Mg-Ni compound MgNi5, (010) film, with a thickness of about 11 Å by mBEEF => calculated E_gap 0.0 eV
Ga8Sn in I4/mmm, (110) surface, 12.3 Å film by r²SCAN (remark: doubtful) => electronic DOS in a window of about ±0.2 eV centered on the Fermi energy 0.379 states/eV per atom
AgCu7 in Fmmm, Li substituting for Ag, 1 in 4 by vdW-DF2 => electronic DOS in a window of about ±0.4 eV centered on the Fermi energy 0.311 states/eV per atom
trigonal Cs2PdTeO6 in P-3m1, No. 164, neutral Cs vacancy, 30 atoms per supercell, pure elements as reference by r2SCAN+rVV10 (remark: doubtful: it includes the strain energy of another functional's geometry) => E_form 6.1 eV